CoPt<sub>2</sub>Ni<sub>3</sub>Si<sub>6</sub> (cobalt platinum nickel silicide) (No. 99), ε_[110] = +0.5%, uniaxial by GGA-PBEsol -> average DOS within approximately ±0.4 eV of the Fermi level 0.299 states/eV per atom, E<sub>strain</sub> 0.271 meV per atom, uniaxial normal stress (compression negative) 1.442 GPa
V<sub>3</sub>ZrS<sub>8</sub> (vanadium zirconium sulfide) (No. 166), in the Hf<sub>3</sub>ZrS<sub>8</sub> lattice by DFT-LDA -> average DOS within approximately ±0.4 eV of the Fermi level 0.803 states/eV per atom, degree of spin polarisation around E<sub>F</sub> 83.76 %, highest spin moment of any atom 1.152 μ_B
ZrTaC<sub>2</sub> (zirconium tantalum carbide) (No. 164) by DFT-LDA -> average DOS within approximately ±0.4 eV of the Fermi level 0.256 states/eV per atom
intermetallic Pt<sub>3</sub>AuSn<sub>8</sub> (No. 148) by GGA-PBEsol -> average DOS within approximately ±0.4 eV of the Fermi level 0.494 states/eV per atom
intermetallic WIr<sub>2</sub>Co (No. 139), two-up, two-down spin sequence by GGA-PBEsol -> average DOS within approximately ±0.4 eV of the Fermi level 0.919 states/eV per atom, highest spin moment of any atom 1.002 μ_B, total energy relative to the calculation initialised with parallel magnetic moments 15.22 meV per Co atom
NiPtAg4Cu10 (Pm), +3% uniaxial strain along [001] by rev-vdW-DF2 -> average DOS within approximately ±0.4 eV of the Fermi level 0.401 states/eV per atom
Cu<sub>2</sub>SnSb (copper tin antimonide) (No. 38) by mBEEF (remark: doubtful) -> average DOS within approximately ±0.4 eV of the Fermi level 0.410 states/eV per atom
TaAg<sub>2</sub>Al<sub>2</sub>Ge (tantalum silver aluminum germanide) (No. 139), in the TaNi<sub>2</sub>Al<sub>2</sub>Ge lattice by HSE -> average DOS within approximately ±0.4 eV of the Fermi level 0.379 states/eV per atom
intermetallic Fe<sub>2</sub>Ni<sub>9</sub>Pb (No. 123) by optB88-vdW -> average DOS within approximately ±0.4 eV of the Fermi level 0.876 states/eV per atom, degree of spin polarisation around E<sub>F</sub> -44.55 %, highest spin moment of any atom 2.841 μ_B
EuNi<sub>4</sub>Sb<sub>2</sub> (europium nickel antimonide) (No. 140) by r²SCAN -> average DOS within approximately ±0.4 eV of the Fermi level 1.447 states/eV per atom, degree of spin polarisation around E<sub>F</sub> 56.65 %, highest spin moment of any atom 6.846 μ_B, total-energy difference E − E_R-3m -1.75 meV per atom
intermetallic MnFe<sub>6</sub>Al<sub>5</sub> (No. 65) by MGGAC -> average DOS within approximately ±0.4 eV of the Fermi level 0.781 states/eV per atom, degree of spin polarisation around E<sub>F</sub> -40.33 %, highest spin moment of any atom 2.801 μ_B
Co6 Hf1 Nb1 Si6 Ti1 (No. 42) by r2SCAN+rVV10 -> average DOS within approximately ±0.4 eV of the Fermi level 0.496 states/eV per atom
intermetallic Ni<sub>9</sub>ZnSn<sub>2</sub> (No. 123), in the Ni<sub>9</sub>ZnGa<sub>2</sub> lattice by r²SCAN -> average DOS within approximately ±0.4 eV of the Fermi level 0.686 states/eV per atom, degree of spin polarisation around E<sub>F</sub> -34.11 %, highest spin moment of any atom 0.511 μ_B
Y5ScZn6 (Immm) by r²SCAN -> average DOS within approximately ±0.4 eV of the Fermi level 0.772 states/eV per atom
Cr<sub>3</sub>Se<sub>4</sub> (chromium selenide) (No. 148) by DFT-LDA (remark: doubtful: the average over energy may be far from the value at the Fermi level itself, and can even change the other way) -> average DOS within approximately ±0.4 eV of the Fermi level 0.772 states/eV per atom
HfTa<sub>2</sub>VO<sub>8</sub> (hafnium tantalum vanadium oxide) (No. 21), under 12 GPa by r²SCAN -> average DOS within approximately ±0.4 eV of the Fermi level 0.231 states/eV per atom, degree of spin polarisation around E<sub>F</sub> 78.38 %, highest spin moment of any atom 2.293 μ_B
Mg<sub>4</sub>NiPtS<sub>8</sub> (magnesium nickel platinum sulfide) (No. 12), +1.6% [100] uniaxial strain, lateral dimensions fixed by r²SCAN (remark: doubtful: the average over energy may be far from the value at the Fermi level itself, and can even change the other way) -> average DOS within approximately ±0.4 eV of the Fermi level 0.322 states/eV per atom
ScMnH5 (C2/c) by HSE (remark: doubtful: the run may have ended in a false, metastable or unconverged electronic or spin state) -> average DOS within approximately ±0.4 eV of the Fermi level 0.127 states/eV per atom
intermetallic Fe<sub>3</sub>Co<sub>2</sub>PdNi<sub>6</sub> (No. 25) by HSE -> average DOS within approximately ±0.4 eV of the Fermi level 0.264 states/eV per atom, degree of spin polarisation around E<sub>F</sub> -14.16 %, highest spin moment of any atom 3.521 μ_B
intermetallic Sr<sub>3</sub>Ca<sub>3</sub>Pb<sub>10</sub> (No. 5) by r2SCAN+SOC -> average DOS within approximately ±0.4 eV of the Fermi level 0.443 states/eV per atom
MoReS2Te2 (Imm2) by rSCAN -> average DOS within approximately ±0.4 eV of the Fermi level 0.408 states/eV per atom
Nb1 S3 Se5 W3 (No. 156), under 3 GPa by GFN1-xTB (tight binding) -> average DOS within approximately ±0.4 eV of the Fermi level 0.351 states/eV per atom
intermetallic PdNi<sub>6</sub>Ag<sub>3</sub>Sn<sub>2</sub> (No. 164) by GGA-PBEsol -> average DOS within approximately ±0.4 eV of the Fermi level 0.783 states/eV per atom
Cu4AlGaO7 (P63/mmc) by GGA-PBEsol -> average DOS within approximately ±0.4 eV of the Fermi level 0.728 states/eV per atom, degree of spin polarisation around E<sub>F</sub> -22.66 %, highest spin moment of any atom 0.431 μ_B